compound; symmetry; case; functional; remark; result
a-InGaZnO4 (low density, 5.24 g/cc); -; "Ga atom (bonded to 5 O; 3.97 Å from the defect) at an O vacancy holding one H (charge +1; as H on metal; the missing O was bonded to 2 In and 1 Ga; nearest metals In at 2.0 Å, Ga at 2.0 Å, In at 2.1 Å, Ga at 3.0 Å and In at 3.5 Å)"; LAK on r²SCAN geometries; "such values missed their lab check; a learned potential made the glass"; quadrupole coupling C_Q of ⁷¹Ga -8.8 MHz
Pt2Sn3; P63/mmc; r2SCAN structure; LAK; -; "product ρλ of resistivity and mean free path (constant mean free path, along a) 12.4 ×10⁻¹⁶ Ω m²; product ρλ of resistivity and mean free path (constant mean free path, along c) 29.7 ×10⁻¹⁶ Ω m²; product ρλ of resistivity and mean free path (constant mean free path, from the conductivity's mean over directions) 15.4 ×10⁻¹⁶ Ω m²"
clean 2×1-reconstructed Si(001) surface containing rebonded SB steps; -; reaction AsH3(g) → AsH2* + H* (dissociative adsorption) at the two atoms of the upper terrace's last dimer (bare Si and bare Si), 4.73 nm² surface cell; transition-state theory on r²SCAN+rVV10; "this method missed its lab check on barriers; the steps were kept buckled, though a level form with spins is lower in some methods"; "log10 of the rate of crossing the barrier in s⁻¹ (from the gas at 1 Torr, per free site, 400 °C) 4.0; log10 of the rate of crossing the barrier in s⁻¹ (from the gas at 1 Torr, per free site, 600 °C) 3.7; log10 of the rate of crossing the barrier in s⁻¹ (from the gas at 1 Torr, per free site, 800 °C) 3.6; log10 of the rate of crossing the barrier in s⁻¹ (from the gas at 1 Torr, per free site, 1000 °C) 3.5; log10 of the rate constant of crossing the barrier in s⁻¹ (from the adsorbed state, 400 °C) 9.2; log10 of the rate constant of crossing the barrier in s⁻¹ (from the adsorbed state, 600 °C) 10.1"
isolated neutral Si–Co atom pair; -; energies in the center-of-mass system, classical scattering by the repulsive branch of the lowest state identified; scalar-relativistic MP2; "not checked against measurements; less sure, as one determinant describes the pair poorly; far from CCSD(T), as second order isn't enough"; "momentum-transfer cross section (at 100 eV) 2.79 Å²; momentum-transfer cross section (at 300 eV) 1.73 Å²; momentum-transfer cross section (at 1000 eV) 0.851 Å²; momentum-transfer cross section (at 3000 eV) 0.392 Å²"
one Rh atom on free-standing pristine monolayer 1H-TaS2; -; -; r²SCAN+rVV10 on rev-vdW-DF2 geometries; "not checked against measurements; noisy, as this method makes the sheet falsely magnetic"; barrier to pass through the sheet from its deepest site 2.90 eV
an O vacancy in amorphous In-Ga oxide (In:Ga = 1:1); -; -; HSE06 (relaxed in HSE06) + transition-state theory with r²SCAN prefactors; "a learned potential made the glass; not checked against measurements"; standard deviation over samples of the activation energy of the defect's diffusivity (charge +2, 100 to 400 °C) 0.26 eV
cubic diamond (C); -; interstitial B, defect charge -1, carrier-phonon scattering not included; r²SCAN + T-matrix and Boltzmann transport; this method missed its lab check on dopants that give free carriers; "threshold defect concentration (lowering the lattice thermal conductivity at 300 K by 10%) 2.4e+18 cm⁻³; threshold defect concentration (lowering the lattice thermal conductivity at 300 K by 50%) 3.6e+19 cm⁻³"
isolated neutral Ca–Mo atom pair; -; lowest electronic state found, relative to the separated-atom limit; scalar-relativistic ωB97M-V; not checked against measurements; "interaction energy (1.2 Å apart) 51.08 eV; interaction energy (1.3 Å apart) 33.18 eV; interaction energy (1.4 Å apart) 21.27 eV; interaction energy (1.5 Å apart) 13.47 eV; interaction energy (1.6 Å apart) 8.474 eV; interaction energy (1.8 Å apart) 3.617 eV"
gaseous AsH2(tBu); -; name: (tert-butyl)arsine; binary-encounter-Bethe (BEB) theory on Hartree-Fock orbitals with an ωB97M-V threshold; not checked against measurements; "peak total electron-impact ionization cross section 15.2 Å²; electron energy at the peak of the ionization cross section 70 eV"
single Pd atom on freestanding 1H-MoTe2 monolayer with one Te vacancy in the top Te layer; -; adsorbed from below; r²SCAN+rVV10; -; "Bader charge of Pd -0.17 e; Hirshfeld moment of Pd 0.00 μB; net spin moment 0 μB; shortest Pd-Te distance 2.54 Å; shortest Pd-Mo distance 2.98 Å"
an O vacancy near the interface of amorphous SiO2 on amorphous InGaZnO4 (model 2); -; 3.4 Å into the amorphous InGaZnO4 from interface 2, total charge +2, reaction: H in the O vacancy + H on a nearby anion → the vacancy + H2; HISS; "one path at one site in one model; the end is hardly a minimum; more than one step, with one saddle converged; the products have a lower arrangement; not checked against measurements"; reverse barrier 0.01 eV
amorphous Al2O3 with 7.2 OH per nm²; -; "surface O atom (bonded to H and 2 Al; donating an H bond to O; 2.5 Å below the adsorbate-free surface's top heavy atom) beside intact adsorbed HfF4, coverage 0.90 per nm²"; r²SCAN+rVV10; "one small patch, and a learned potential made the glass; the surface is metastable, as it has a lower form; a bond of the surface opens"; "bond length O-H 1.00 Å; shortest bond length O-Al 1.79 Å; longest bond length O-Al 1.80 Å; hydrogen-bond length from H to its acceptor (donated to O) 1.73 Å"
electron-impact ion-pair formation from gas-phase GaOI giving GaI⁺ and O⁻; -; -; ωB97M-V//ωB97X-D3(BJ); "not checked against measurements; unsure, as CCSD(T) disagrees"; thermochemical threshold energy at 0 K 10.66 eV
defective SrHfO3 in the perovskite structure with 1 O vacancy and 2 Hf-site Al per 8 f.u.; -; lowest arrangement found, stress-free, space group Amm2, pseudocubic axes a ≤ b ≤ c, single domain at 0 K and fixed strain; GGA-PBEsol; the same calculation in r2SCAN+rVV10 missed its lab check; "lowest principal static permittivity 21.6; middle principal static permittivity 30.6; highest principal static permittivity 31.1"
a W vacancy in a stack of amorphous Al2O3 between W(110) electrodes with 6.2 more O per nm²; -; in the electrode's outer plane at interface 1, at a site bonded to 2 O + 6 W, 8.8×10¹³ per cm²; HSE; "one site in one model; includes a wider rearrangement of the stack; only its sign was checked against measurements"; shift of the electron barrier (positive if the effective work function rises) 0.36 eV
N on Se's site in free-standing monolayer 1T-SnSe2; -; -; HSE; such sites, shapes and spins missed their lab check; "net spin moment (charge 0) 1 μB; distance from the N atom to its nearest neighbour, Sn (charge 0) 2.22 Å; Bader charge of the N atom (charge 0) -1.09 e; net spin moment (charge -1) 0.0 μB; distance from the N atom to its nearest neighbour, Sn (charge -1) 2.11 Å; Bader charge of the N atom (charge -1) -1.46 e"
substitutional Se at the W site in a freestanding 2H-WSe2 monolayer under a tensile biaxial strain of 2%; -; -; rev-vdW-DF2; such values missed their lab check; "transition level above valence band (+1/0) -0.07 eV; transition level below conduction band (+1/0) 1.43 eV; transition level relative to the vacuum level (+1/0) -5.47 eV; transition level above valence band (0/-1) 1.18 eV; transition level below conduction band (0/-1) 0.18 eV; transition level relative to the vacuum level (0/-1) -4.22 eV"
gas-phase reaction ZrF4(NHMe2) → ZrF4 + HNMe2; -; -; CCSD(T)//PBE0-D3(BJ); not checked against measurements; bond dissociation enthalpy at 298 K 115.7 kJ/mol
fragmentation of surface-bound Ta(cyclo[CCHCHCHCH]) into Ta and cyclo[CCHCHCHCH] adsorbates on silicon-terminated TaSi2(10-12); -; -; harmonic transition-state theory on optB88-vdW//rev-vdW-DF2; the same calculation in rev-vdW-DF2 missed its lab check on barriers; "log10 of the forward rate constant in s⁻¹ (200 °C) -17.7; log10 of the forward rate constant in s⁻¹ (300 °C) -12.2; log10 of the forward rate constant in s⁻¹ (400 °C) -8.3; log10 of the backward rate constant in s⁻¹ (300 °C, per site at unit coverages) 4.6"
Mn5Si3-type Si3Zr5; -; -; rev-vdW-DF2; not checked against measurements; "harmonic free energy of formation at 200 °C -0.803 eV/atom; harmonic free energy of formation at 300 °C -0.799 eV/atom; harmonic free energy of formation at 400 °C -0.795 eV/atom"
O* on Mo(110) with 8.9 pre-adsorbed Cl* per nm²; -; surface cell area 1.12 nm²; RPBE//rev-vdW-DF2; "the same calculation in rev-vdW-DF2 missed its lab check on clean surfaces; the layer rearranges into a higher form than its reference, and a lower one may exist"; "formation energy (against H2O(g) and H2(g)) -0.29 eV; change in adsorption energy from the clean surface (positive if weaker) 1.12 eV"
In-Ga-Zn oxide (amorphous, 1:3:6 metal atomic ratio); -; "O atom (bonded to 1 In, 1 Ga and 2 Zn; 3.50 Å from the defect) at an O vacancy (charge +2; the missing O was bonded to 2 In, 1 Ga and 1 Zn; nearest metals In at 2.0 Å, Zn at 2.2 Å, Ga at 2.3 Å, In at 2.7 Å and Zn at 3.3 Å)"; LAK on r²SCAN geometries; "such values missed their lab check; a learned potential made the glass; includes a lasting rearrangement of the glass"; quadrupole coupling C_Q of ¹⁷O -2.77 MHz
B-doped wurtzite GaN with B on 8.33% of cation sites; -; (0001) layer under equibiaxial strain of 0%, one Ga44B4N48 special quasi-random cell, domain-wall-free polarity inversion through the h-BN-like layered structure; r²SCAN+rVV10; not checked against measurements; "switching barrier 485.1 meV per formula unit; energy of the reversed state relative to the start, with the dopants left in place -0.1 meV per formula unit"
gas-phase electron-impact dissociative ionization Zn(CF3) + e⁻ → Zn⁺ + CF3 + 2e⁻; -; -; ωB97M-V//ωB97X-D3(BJ); not checked against measurements; thermochemical threshold energy at 0 K 10.17 eV
amorphous HfO2 with 6.7 OH per nm²; -; reaction Ru(C6H6)(chd) → Ru(C6H6)* + chd (Ru(C6H6)(chd) = (benzene)(1,3-cyclohexadiene)ruthenium), 1.19 nm² cell, gas at 10 Pa; transition-state theory on r²SCAN+rVV10; "this method missed its lab check on sticking probabilities; a higher saddle may lie on the way; a lower path may exist; a structure isn't fully relaxed; crowded by its periodic images; one patch of a glass that a learned potential made; the saddle covers only part of the step; the saddle may be that of another motion; with estimated vibrations"; "log10 of the prefactor of the reaction from the adsorbed state in s⁻¹ (250 °C) 11.5; log10 of the rate constant of the reaction from the adsorbed state in s⁻¹ (250 °C) -15.7"
NbCl5 on O-precovered Ir(111) (quarter monolayer, fcc hollows, 2×2 periodicity); -; intact molecule, surface coverage 0.98 nm^-2; r²SCAN+rVV10; "not checked against measurements; partly dissociated, with a bond stretched by over 18%; at best metastable, as a reacted form is lower in r2SCAN+rVV10; a bond of the surface opens"; adsorption energy (negative if bound) -2.92 eV
Al(OH)2(H2O)–OAl(OH)2(H2O) + H2O (aqueous Al–O cleavage assisted by NH3, Al2O3 cluster model); -; hydrolysis in 1 M etchant with 3 extra explicit solvent waters; LC-ωPBE-D3(BJ)/SMD//B3LYP-D4; "this method missed its lab check; the metal has fewer neighbors than in many solids, so may react far more easily than its film; the metal may hold too few waters; ωB97M-V's barriers on metals are below measured ones; forms with a further bridge, which can be much lower, were left out"; "Gibbs energy barrier at 25 °C (largest rise from the reactants or any minimum reached first) 40.5 kJ/mol; log10 of the Eyring rate per bond in s⁻¹ (25 °C, 1 mol/L of etchant) 5.7"
gaseous SnFBr3; -; name: tribromofluorotin; ωB97M-V//ωB97X-D3(BJ); -; "Br 4p share of the extra electron's orbital in the relaxed anion 53 %; Sn 5s share of the extra electron's orbital in the relaxed anion 34 %; Sn 5p share of the extra electron's orbital in the relaxed anion 7 %; root-mean-square radius of the extra electron's orbital in the relaxed anion 2.5 Å"
gaseous ZrCl3(NC4H8); -; name: trichloro(pyrrolidino)zirconium; binary-encounter-Bethe (BEB) theory on Hartree-Fock orbitals with an ωB97M-V threshold; "not checked against measurements; Hartree-Fock's electronic state may differ from DFT's"; "total electron-impact ionization cross section at 70 eV 23.8 Å²; total electron-impact ionization cross section at 100 eV 23.3 Å²; total electron-impact ionization cross section at 200 eV 18.5 Å²; total electron-impact ionization cross section at 500 eV 10.8 Å²; total electron-impact ionization cross section at 1000 eV 6.55 Å²"
wurtzite AlN; P6_3mc, #186; H–vacancy complex (H_i–Va_N), charge +2, C3v symmetry, atom: the defect's H, with 3 Al as neighbours; r²SCAN; the H fills the vacancy; "on-site force constant (stiffest axis, with all other atoms held) 3.13 eV/Å²; on-site force constant (middle axis, with all other atoms held) 3.10 eV/Å²; on-site force constant (softest axis, with all other atoms held) 2.69 eV/Å²; harmonic zero-point energy with H less that with D 48 meV"
the reaction Ni(acac)2* + H* → Ni(acac)* + Hacac* on Ni/Si-terminated NiSi(111); -; Hacac: acetylacetone (enol), acac: acetylacetonate; rev-vdW-DF2; "this method missed its lab check; an adsorbed state has a lower form, perhaps behind a barrier; only an estimate, as no saddle converged"; activation barrier from the separately adsorbed reactants 0.71 eV
Si3Ge (P-4m2) doped with indium to 2.5×10²⁰ cm⁻³ (2.08% of the germanium sites); -; periodically doped ordered alloy, neutral impurities, r2SCAN cell parameters from before doping; r²SCAN; not checked against measurements; change from spin-orbit coupling in the Fermi level's depth in the band (undoped host with as many holes in rigid bands) 0.035 eV